{"compound": "O vacancy with added NH near the interface of nitrided SiO2 on the polar faces of 4H-SiC", "system": "0.9 Å deep in nitrided amorphous SiO2, counted from interface 1 (Si face (0001) of 4H-SiC)", "method": "TASK", "remark": "one site in one model; a metastable level in HSE06; the passivant doesn't stay bonded at the defect; the same calculation in HSE06 missed its lab check", "thermodynamic transition level ε(-1/-2) relative to the 4H-SiC valence band maximum [eV]": 1.99}